DFT results

SiO2 (amorphous, densified), one Kr atom, at one cell's bottleneck, in a ring of 8 Si and 8 O atoms, centred 1.69 Å from the nearest atom of the undisturbed glass, closest contact Kr to O 2.60 Å, at the transition state
functional: r²SCAN+rVV10
remark: the glass is a bond-switching model
highest harmonic frequency from the guest-only partial Hessian: 220 cm-1
harmonic vibrational frequency of the guest's 2nd highest mode with the glass atoms frozen: 150 cm-1

OSG network (SiCOH) of composition Si32C16O48H32 whose bridging units are 25% CH2, one N2 molecule, at one cell's bottleneck, in a ring of 7 Si and 7 O atoms, centred 2.47 Å from the nearest atom of the undisturbed glass, closest contact N to O 2.69 Å, at the transition state
functional: r²SCAN+rVV10
remark: the glass is a bond-switching model
highest harmonic frequency from the guest-only partial Hessian: 2490 cm-1
harmonic vibrational frequency of the guest's 2nd highest mode with the glass atoms frozen: 240 cm-1
harmonic vibrational frequency of the guest's 3rd highest mode with the glass atoms frozen: 220 cm-1
guest harm. vib. freq. (4th highest, glass fixed): 190 cm-1
guest harm. vib. freq. (5th highest, glass fixed): 160 cm-1

amorphous SiOC (9 at.% C, no H, modeled as Si42C10O64), one H2O molecule, at one cell's lowest site, centred 2.11 Å from the nearest atom of the undisturbed glass, closest contact O to Si 1.85 Å, at rest
functional: r²SCAN+rVV10
remark: the glass is a bond-switching model; for the intact gas, which may also react with the glass
highest harmonic frequency from the guest-only partial Hessian: 3660 cm-1
harmonic vibrational frequency of the guest's 2nd highest mode with the glass atoms frozen: 3570 cm-1
harmonic vibrational frequency of the guest's 3rd highest mode with the glass atoms frozen: 1550 cm-1
guest harm. vib. freq. (4th highest, glass fixed): 880 cm-1
guest harm. vib. freq. (5th highest, glass fixed): 600 cm-1
guest harm. vib. freq. (6th highest, glass fixed): 440 cm-1

porous organosilicate glass (SiCOH) with two methyl groups to three Si (modelled as Si27C18O45H54), one H2 molecule, at one cell's lowest site, centred 2.8 Å from the nearest atom of the undisturbed glass, closest contact H to H 2.78 Å, at rest
functional: r²SCAN+rVV10
remark: the glass is a bond-switching model
highest harmonic frequency from the guest-only partial Hessian: 4360 cm-1
harmonic vibrational frequency of the guest's 2nd highest mode with the glass atoms frozen: 190 cm-1
harmonic vibrational frequency of the guest's 3rd highest mode with the glass atoms frozen: 160 cm-1
guest harm. vib. freq. (4th highest, glass fixed): 140 cm-1

BPSG (Si28B6P4O75 model, Si:B:P = 14:3:2), one N2 molecule, at one cell's lowest site, centred 3.05 Å from the nearest atom of the undisturbed glass, closest contact N to O 2.91 Å, at rest
functional: r²SCAN+rVV10
remark: the glass is a bond-switching model
highest harmonic frequency from the guest-only partial Hessian: 2500 cm-1
harmonic vibrational frequency of the guest's 2nd highest mode with the glass atoms frozen: 150 cm-1
harmonic vibrational frequency of the guest's 3rd highest mode with the glass atoms frozen: 140 cm-1
guest harm. vib. freq. (4th highest, glass fixed): 120 cm-1
guest harm. vib. freq. (5th highest, glass fixed): 110 cm-1
guest harm. vib. freq. (6th highest, glass fixed): 70 cm-1

amorphous SiC:H with a hydrogen content of 42 at.% (simulation cell Si40C44H60), one CO molecule, at one cell's bottleneck, in a ring of 9 Si and 9 C atoms, centred 1.53 Å from the nearest atom of the undisturbed glass, closest contact C to H 1.86 Å, at the transition state
functional: r²SCAN+rVV10
remark: the glass is a bond-switching model; for the intact gas, which may also react with the glass; a lower path may be missing
highest harmonic frequency from the guest-only partial Hessian: 2030 cm-1
harmonic vibrational frequency of the guest's 2nd highest mode with the glass atoms frozen: 350 cm-1
harmonic vibrational frequency of the guest's 3rd highest mode with the glass atoms frozen: 320 cm-1
guest harm. vib. freq. (4th highest, glass fixed): 240 cm-1
guest harm. vib. freq. (5th highest, glass fixed): 200 cm-1

Si4O5N2 (amorphous), one triplet O2 molecule, at one cell's bottleneck, in a ring of 7 Si, 3 N and 4 O atoms, centred 2.1 Å from the nearest atom of the undisturbed glass, closest contact O to O 2.40 Å, at the transition state
functional: r²SCAN+rVV10
remark: a learned potential made the glass; the search can miss sites where the gas takes an electron or reacts
highest harmonic frequency from the guest-only partial Hessian: 1580 cm-1
harmonic vibrational frequency of the guest's 2nd highest mode with the glass atoms frozen: 350 cm-1
harmonic vibrational frequency of the guest's 3rd highest mode with the glass atoms frozen: 310 cm-1
guest harm. vib. freq. (4th highest, glass fixed): 230 cm-1
guest harm. vib. freq. (5th highest, glass fixed): 180 cm-1

amorphous SiOCN with 11 at.% H (Si40O40N18C10H14 model), one CO molecule, at one cell's lowest site, centred 3.03 Å from the nearest atom of the undisturbed glass, closest contact O to H 2.67 Å, at rest
functional: r²SCAN+rVV10
remark: the glass is a bond-switching model; for the intact gas, which may also react with the glass
highest harmonic frequency from the guest-only partial Hessian: 2190 cm-1
harmonic vibrational frequency of the guest's 2nd highest mode with the glass atoms frozen: 110 cm-1
harmonic vibrational frequency of the guest's 3rd highest mode with the glass atoms frozen: 90 cm-1
guest harm. vib. freq. (4th highest, glass fixed): 60 cm-1
guest harm. vib. freq. (5th highest, glass fixed): 60 cm-1
guest harm. vib. freq. (6th highest, glass fixed): 50 cm-1

hydrogenated amorphous silicon nitride (SiN:H) with 20% H (modelled as Si44N62H26), one N2 molecule, at one cell's bottleneck, in a ring of 7 Si and 7 N atoms, centred 1.82 Å from the nearest atom of the undisturbed glass, closest contact N to H 2.21 Å, at the transition state
functional: r²SCAN+rVV10
remark: the glass is a bond-switching model; for the intact gas, which may also react with the glass
highest harmonic frequency from the guest-only partial Hessian: 2340 cm-1
harmonic vibrational frequency of the guest's 2nd highest mode with the glass atoms frozen: 460 cm-1
harmonic vibrational frequency of the guest's 3rd highest mode with the glass atoms frozen: 330 cm-1
guest harm. vib. freq. (4th highest, glass fixed): 280 cm-1
guest harm. vib. freq. (5th highest, glass fixed): 160 cm-1

Si46N32C26H28 model of a-SiCN:H at 21 at% H, one Ar atom, at one cell's bottleneck, in a ring of 6 Si, 3 C and 3 N atoms, centred 0.64 Å from the nearest atom of the undisturbed glass, closest contact Ar to H 2.30 Å, at the transition state
functional: r²SCAN+rVV10
remark: the glass is a bond-switching model; bonds of the glass change
highest harmonic frequency from the guest-only partial Hessian: 350 cm-1
harmonic vibrational frequency of the guest's 2nd highest mode with the glass atoms frozen: 230 cm-1

Si32P4O74 model of phosphosilicate glass with one phosphorus atom per eight silicon atoms, one Cl2 molecule, at one cell's bottleneck, in a ring of 9 Si, 1 P and 10 O atoms, centred 1.9 Å from the nearest atom of the undisturbed glass, closest contact Cl to O 2.76 Å, at the transition state
functional: r²SCAN+rVV10
remark: the glass is a bond-switching model
highest harmonic frequency from the guest-only partial Hessian: 530 cm-1
harmonic vibrational frequency of the guest's 2nd highest mode with the glass atoms frozen: 240 cm-1
harmonic vibrational frequency of the guest's 3rd highest mode with the glass atoms frozen: 220 cm-1
guest harm. vib. freq. (4th highest, glass fixed): 170 cm-1
guest harm. vib. freq. (5th highest, glass fixed): 140 cm-1

amorphous SiO2 (OH/Si = 1/6, modeled as Si36O75H6), one NH3 molecule, at one cell's lowest site, centred 2.26 Å from the nearest atom of the undisturbed glass, closest contact N to H 1.55 Å, at rest
functional: r²SCAN+rVV10
remark: the glass is a bond-switching model
guest harm. vib. freq. (7th highest, glass fixed): 560 cm-1
guest harm. vib. freq. (8th highest, glass fixed): 520 cm-1
guest harm. vib. freq. (9th highest, glass fixed): 280 cm-1
guest harm. vib. freq. (10th highest, glass fixed): 150 cm-1
guest harm. vib. freq. (11th highest, glass fixed): 150 cm-1